Simulation summary

At the CCSD(T)//ωB97X-D3(BJ) level, dissociative electron capture by gaseous POBr to give PBr + O⁻ (remark: not checked against measurements) shows a thermochemical threshold at 0 K of 5.01 eV.

At the r²SCAN-D4//ωB97X-D3(BJ) level, the gas-phase dissociative ionization e⁻ + MoCl3(NEtMe) → MoCl2(NEtMe)⁺ (rearranged) + Cl + 2 e⁻ (remark: not checked against measurements) shows a thermochemical threshold at 0 K of 11.00 eV.

At the ωB97M-V//ωB97X-D3(BJ) level, e + SiBr3I → I + SiBr3+ + 2e (dissociative ionization, gas phase) (remark: not checked against measurements) shows a thermochemical threshold at 0 K of 10.47 eV.

According to r²SCAN-D4//ωB97X-D3(BJ), the gas-phase ion-pair formation e⁻ + FeI(CO)3 → Fe(CO)3⁺ + I⁻ + e⁻ (remark: not checked against measurements; a ground state's spin is unsure) has a thermochemical threshold at 0 K of 7.27 eV.

At the B2GP-PLYP-D3(BJ)//ωB97X-D3(BJ) level, dissociative electron capture by Al(O2CH)2 in the gas phase giving Al(O2CH) + O2CH⁻ (remark: not checked against measurements) shows a thermochemical threshold at 0 K of 0.42 eV.

At the r²SCAN-D4//ωB97X-D3(BJ) level, Nb⁺ production in the gas phase through e⁻ + NbBr → Nb⁺ + Br + 2e⁻ (remark: not checked against measurements; includes a large, rough spin-orbit shift; an atom's spin-orbit lowering may be too small) shows a thermochemical threshold at 0 K of 10.99 eV.

At the PBE0-D3(BJ)//ωB97X-D3(BJ) level, dissociative electron attachment to gas-phase TaOF2 yielding TaOF⁻ + F (remark: not checked against measurements) shows a thermochemical threshold at 0 K of 5.04 eV.

According to ωB97M-V//ωB97X-D3(BJ), the polar dissociation of an isolated MoOBr molecule to MoO⁺ and Br⁻ by electron impact (remark: not checked against measurements; a ground state's spin is unsure) has a thermochemical threshold at 0 K of 8.34 eV.

At the r²SCAN-D4//ωB97X-D3(BJ) level, the gas-phase ion-pair formation e⁻ + MgMe2 → MgMe⁺ + CH3⁻ + e⁻ (remark: not checked against measurements) shows a thermochemical threshold at 0 K of 9.30 eV.

According to r²SCAN-D4//ωB97X-D3(BJ), the gas-phase ion-pair formation e⁻ + SbH2Ph → SbHPh⁺ + H⁻ + e⁻ (remark: not checked against measurements) has a thermochemical threshold at 0 K of 9.39 eV.

At the B2GP-PLYP-D3(BJ)//ωB97X-D3(BJ) level, the gas-phase dissociative electron attachment e⁻ + Rh(Me-amd)2 → Rh(Me-amd) + Me-amd⁻ (Me-amd: N,N'-dimethylacetamidinato) (remark: not checked against measurements; a ground state's spin is unsure; spin-contaminated) shows a thermochemical threshold at 0 K of 2.44 eV.

According to CCSD(T)//ωB97X-D3(BJ), the gas-phase dissociative ionization e⁻ + IrH2 → IrH + H⁺ + 2 e⁻ (remark: not checked against measurements) has a thermochemical threshold at 0 K of 16.70 eV.

At the r²SCAN-D4//ωB97X-D3(BJ) level, the gas-phase ion-pair formation e⁻ + TiF2(OH)2 → TiF2(OH)⁺ + OH⁻ + e⁻ (remark: not checked against measurements) shows a thermochemical threshold at 0 K of 11.44 eV.

According to r²SCAN-D4//ωB97X-D3(BJ), the gas-phase ion-pair formation e⁻ + LaCl3(OMe2) → LaCl3⁻ + Me2O⁺ + e⁻ (remark: not checked against measurements) has a thermochemical threshold at 0 K of 9.12 eV.

At the ωB97M-V//ωB97X-D3(BJ) level, the gas-phase ion-pair formation e⁻ + TeCl(SH) → Te(SH)⁺ + Cl⁻ + e⁻ (remark: not checked against measurements; a ground state's spin is unsure) shows a thermochemical threshold at 0 K of 7.53 eV.

According to CCSD(T)//ωB97X-D3(BJ), the gas-phase dissociative electron attachment e⁻ + CHClBrI → CHBrI + Cl⁻ (remark: not checked against measurements) has a thermochemical threshold at 0 K of -0.41 eV.